With r²SCAN, we obtain for intermetallic TiIrZnAl (space group F-43m, cubic) a largest component of the Pockels tensor of 0.73 pm/V, a maximum electro-optic figure of merit n³r of 88.8 pm/V, a highest n³r normalized by the relative permittivity in the field direction of 1.72 pm/V and a refraction index of 4.956.